DFT results

* orthorhombic HfN3Ti2 (0 1 0) surface (Cmmm): DFT (r2SCAN) E_surf 1.29 J m⁻²
* CsGa3Th3Te3 (P-31m), (0001) surface, another cut: r²SCAN+rVV10 E_surf 0.24 J m⁻²
* orthorhombic Al2As2TeZn (4 0 1) surface (C2221): DFT (r2SCAN) E_surf 0.70 J m⁻²
* Rh3In3Bi4 (Im-3m), (111) surface: r²SCAN+rVV10 E_surf 0.58 J m⁻²
* hexagonal AlB4HfTa2 (10-16) surface (P63/mmc): DFT (r2SCAN) E_surf 2.68 J m⁻²
* trigonal B4C17Ti14W4 (10-13) surface (P-3m1): DFT (r2SCAN) E_surf 2.98 J m⁻²
* monoclinic NiZn3 (0 0 1) surface (Cm), spin-paired calculation: DFT (r2SCAN) E_surf 1.53 J m⁻²
* monoclinic AlCa2O7PZn (1 0 0) surface (P21): DFT (r2SCAN) E_surf 0.88 J m⁻²
* triclinic Bi3GaNbO36Ta11 (0 1 0) surface (P1): DFT (r2SCAN) E_surf 0.88 J m⁻²
* orthorhombic BNZr2 (0 1 0) surface (Cmcm): DFT (r2SCAN) E_surf 1.53 J m⁻²
* Zr2Be17 (R-3m), (01-12) surface: r²SCAN+rVV10 E_surf 2.99 J m⁻²
* SiO2 (I-42d), (101) surface: DFT (r2SCAN) (remark: may be polar) E_surf 2.53 J m⁻²; vs experiment: SiO2 (phase not stated): mean surface energy = 0.287 J/m² (surface free energy in vacuo)